[PET-OMat-S (machine-learned potential)] Re3SnS4Te4 (space group R3m), neutral Sn-on-Te antisite (next to 2 Re and 1 Sn), 24-atom cell, from the pure elements: ΔEf = 0.76 eV
[DFT (r2SCAN)] LaPdGaN (space group P4/nmm, no. 129), neutral Ga on the Pd site, 32-atom supercell, referenced to the pure elements: ΔEf = 0.69 eV
[LAK] YGaGe (space group P3m1, no. 156), neutral Ga on the Ge site, 24-atom supercell, referenced to the pure elements (remark: doubtful: it includes the strain energy of another functional's geometry): ΔEf = -0.41 eV
[DFT (r2SCAN)] SrRuCoO6 (space group P312), neutral Ru interstitial, 27-atom cell, from the pure elements: ΔEf = -1.87 eV
[DFT (r2SCAN)] MgLaNi2Ga2 (space group P-3m1), neutral Ga vacancy, 24-atom cell, from the pure elements: ΔEf = 2.38 eV
[SevenNet-l3i5 (machine-learned potential)] RbTl₃I₄ (space group Cmmm, no. 65), neutral interstitial O atom, 32-atom supercell, referenced to the pure elements (remark: doubtful): ΔEf = 0.22 eV
[PET-OMat-S (machine-learned potential)] Ta₂Nb₂MoSe₁₀ (space group R3m, no. 160), neutral Ta vacancy (site 2 of 2), 45-atom supercell, referenced to the pure elements (remark: doubtful: it includes the strain energy of another functional's geometry): ΔEf = 4.19 eV
[DFT (r2SCAN)] NbNiCuAl (space group F-43m, no. 216), neutral Al on the Nb site, 32-atom supercell, referenced to the pure elements: ΔEf = -0.74 eV
[PET-OMAD-S (machine-learned potential)] Ti₆CN₂O₃ (space group P-1, no. 2), neutral C on the N site, 36-atom supercell, referenced to the pure elements: ΔEf = 1.55 eV
[DFT-PBEsol] Sc₂Rh₆B (space group Fm-3m, no. 225), neutral Rh on the Sc site, 36-atom supercell, referenced to the pure elements (remark: doubtful): ΔEf = 3.54 eV
[DFT-PBEsol] nickel metasilicate (space group C2/c, no. 15), neutral O vacancy (site 3 of 3), 40-atom supercell, referenced to the pure elements: ΔEf = 5.21 eV
[MS0] Mo₃S₅Te, neutral Mo vacancy (next to 6 S) in a sheet, 27-atom supercell, referenced to the pure elements (remark: doubtful: it includes the strain energy of another functional's geometry): ΔEf = 7.08 eV
[DFT-PBEsol] Cs₂Li₄AsSb (space group Pmm2, no. 25), neutral Sb vacancy, 32-atom supercell, referenced to the pure elements: ΔEf = 3.50 eV
[hybrid DFT (HSE06)] In3Ga3As4Sb2 (space group Pmm2), neutral Sb-on-Ga antisite (site 1 of 3), 24-atom cell, from the pure elements (remark: doubtful: it includes the strain energy of another functional's geometry): ΔEf = 2.18 eV
[r2SCAN-L] NbSi7C8 (space group P-4m2), neutral Si vacancy (site 3 of 3), 64-atom cell, from the pure elements (remark: doubtful: it includes the strain energy of another functional's geometry): ΔEf = 4.14 eV
[DFT (r2SCAN)] Sr₂OTe (space group P4/nmm, no. 129), neutral Sr vacancy (10-fold site), 32-atom supercell, referenced to the pure elements: ΔEf = 6.23 eV